Computed values

According to HSEsol+SOC, MoPt2 (Immm) (uniaxially strained by -3% along [010], zero transverse strain) has a calculated band gap of 0.00 eV.

According to DFT-r2SCAN, In3Zn2Sn (P4/mmm) (lattice parameters set to Mg3Zn2Sn values) has a calculated band gap of 0.00 eV.